{"formula": "TaRe3S4Te4", "sg": "R3m", "xc": "DFT-HSE06", "density of states within about 0.4 eV of the Fermi level [states/eV per atom]": 0.278}
{"formula": "TaSe3", "sg": "P21/m", "xc": "r2SCAN+SOC", "density of states within about 0.4 eV of the Fermi level [states/eV per atom]": 0.170}
{"formula": "La2Pd3IrSn4", "sg": "P-4m2", "case": "neutral missing Sn atom (VSn) (site 1 of 3), 30 atoms per supercell", "xc": "DFT-PBEsol", "remark": "doubtful: the cell's symmetry or starting geometry may have kept it from a lower structure", "density of states within about 0.4 eV of the Fermi level [states/eV per atom]": 0.676}
{"formula": "SrAuP", "sg": "P-6m2", "case": "Ag-for-Au substitution (AgAu), 12.5% Ag-doped", "xc": "OFR2", "density of states within about 0.4 eV of the Fermi level [states/eV per atom]": 0.220}
{"formula": "ZrGa2", "sg": "Cmmm", "case": "Hf-for-Zr substitution (HfZr), 25% Hf-doped", "xc": "WC+SOC", "remark": "doubtful: the k-mesh, or the interpolation on it, may be too coarse", "density of states within about 0.4 eV of the Fermi level [states/eV per atom]": 0.352}
{"formula": "Ba3Nb4O12", "sg": "Im-3m", "case": "Sr-for-Ba substitution (SrBa), 1/6 substitution", "xc": "HISS", "remark": "doubtful", "density of states within about 0.4 eV of the Fermi level [states/eV per atom]": 0.147}
{"formula": "Cu10Sn3", "sg": "P63/m", "case": "Mn substituting for Cu (site 1 of 4), 1 in 20", "xc": "DFT-PBEsol", "density of states within about 0.4 eV of the Fermi level [states/eV per atom]": 0.288, "spin polarisation near the Fermi level [%]": -19.65, "net spin moment of the cell [μB]": 3.839, "largest spin moment on one atom [μB]": 3.532}
{"formula": "Hf5Si3", "sg": "P63/mcm", "case": "Lu-for-Hf substitution (LuHf) (8-fold site), 1/20 substitution", "xc": "DFT-r2SCAN", "density of states within about 0.4 eV of the Fermi level [states/eV per atom]": 0.454}
{"formula": "TiCu2Al", "sg": "Fm-3m", "case": "Ag substituting for Cu, 1 in 16", "xc": "optB86b-vdW", "density of states within about 0.4 eV of the Fermi level [states/eV per atom]": 0.470}
{"formula": "Rb2VBr6", "sg": "Fm-3m", "case": "neutral interstitial He (He_{i}), 36 atoms per supercell", "xc": "DFT-r2SCAN", "density of states within about 0.4 eV of the Fermi level [states/eV per atom]": 0.438, "spin polarisation near the Fermi level [%]": 96.86, "net spin moment of the cell [μB]": 4.002, "largest spin moment on one atom [μB]": 1.228}
{"formula": "Mg5Y3", "sg": "Cmmm", "case": "neutral interstitial Mg (Mg_{i}), 32 atoms per supercell", "xc": "DFT-PBEsol", "density of states within about 0.4 eV of the Fermi level [states/eV per atom]": 0.800}
{"formula": "Ca2MnIr4P3", "sg": "P-4m2", "case": "Cu-for-Ir substitution (CuIr) (site 2 of 3), 25% Cu-doped", "xc": "r2SCAN+rVV10", "remark": "not the ground state", "density of states within about 0.4 eV of the Fermi level [states/eV per atom]": 0.545, "spin polarisation near the Fermi level [%]": 6.40, "net spin moment of the cell [μB]": 3.461, "largest spin moment on one atom [μB]": 3.508}
{"formula": "Rh3IrGe4", "sg": "Pm", "case": "neutral missing Ge atom (VGe) (site 4 of 4), 32 atoms per supercell", "xc": "vdW-DF-cx", "density of states within about 0.4 eV of the Fermi level [states/eV per atom]": 0.513}
{"formula": "Y2Pd3AgAl4", "sg": "P-4m2", "case": "neutral Pd vacancy (4-fold site), 30-atom cell", "xc": "rev-vdW-DF2", "density of states within about 0.4 eV of the Fermi level [states/eV per atom]": 0.620}
{"formula": "Sc2SbBi", "sg": "Pbcm", "case": "Ge-for-Bi substitution (GeBi), 1/8 substitution", "xc": "DFT (LDA)", "density of states within about 0.4 eV of the Fermi level [states/eV per atom]": 0.283}
{"formula": "Mo3ReS4Se4", "sg": "P3m1", "case": "I-for-Se substitution (ISe) (site 3 of 4), 1/12 substitution", "xc": "DFT (LDA)", "density of states within about 0.4 eV of the Fermi level [states/eV per atom]": 0.449}